DFT results

With HSE06 on r²SCAN geometries, we obtain for a Zn atom (bonded to 4 O; 3.22 Å from the defect) at an O vacancy holding one H (charge -1; as H on metal; the missing O was bonded to 2 In and 1 Ga; nearest metals Ga at 1.5 Å, In at 1.8 Å, In at 2.3 Å, Zn at 3.1 Å and Zn at 3.2 Å) in amorphous InGaZnO4 (cooled at 3 K/ps) (remark: such values missed their lab check; a learned potential made the glass; it may ionize in a larger cell; metals trap two of the electrons, and in HSE06 such forms are almost never as stable as charge +1) a ⁶⁷Zn C_Q of 43.4 MHz.

With r²SCAN+rVV10, we obtain for a (100) superlattice of rutile TiO2 and HfO2 (5 and 1 cation planes in turn, stress-free, space group P2, the ideal rutile cell's axes) (remark: this method missed its lab check; the rutile cell can't hold a distortion that may lower it; functionals disagree on whether it's polar; the cell is polar, so this may be a frozen ferroelectric's response; undoped rutile TiO2 comes out much too soft) a soft phonon frequency for polarization along a of 147 cm^-1, a frequency of the soft mode polarized along b of 136 cm^-1, an ω_soft (E ∥ c) of 60 cm^-1, a ratio of the soft-mode dielectric strength to the ionic permittivity along a of 0.35, a soft-mode fraction of the ionic dielectric tensor component ε_ion,bb of 0.21 and a relative weight of the soft mode in the phonon part of the permittivity (E ∥ c) of 0.27.